First-principles data

Ti11Ba4O26 (P1) by r2SCAN+U → theoretical density 4.62 g/cm^3, energy relative to competing phases 24 meV/atom
V5Ti (P-1) by PBEsol → theoretical density 6.21 g/cm^3, energy relative to competing phases 35 meV/atom, total DOS at the Fermi energy 1.30 per eV per atom